Calculated properties

At the r²SCAN+rVV10 level, the reaction RuCpEt(CO)2 → Ru(C5H5)Et(CO)* + CO* (RuCpEt(CO)2 = dicarbonyl(cyclopentadienyl)(ethyl)ruthenium) at a full inhibitor layer of acetic acid (bound by AcOH → C2H3O2* + ½ H2; 5.6 per nm²) on clean TiN (100) facet (1.78 nm² supercell) (remark: an unconfirmed saddle) shows a partial charge of the reacting Ti atom at the transition state from Bader analysis of 1.99 e, a partial charge of the reacting Ru atom at the transition state from Bader analysis of 0.75 e and a partial charge of the reacting C atom at the transition state from Bader analysis of 1.18 e.